{"compound": "dissociation of adsorbed SiCl2 into SiCl* and Cl* on Si-terminated t-MoSi2(112) (tetragonal)", "method": "harmonic transition-state theory on optB88-vdW//rev-vdW-DF2", "remark": "the same calculation in rev-vdW-DF2 missed its lab check on barriers; the surface itself rearranges", "log10 of the reverse rate constant in s⁻¹ at 300 °C, per site at unit coverages": 7.8}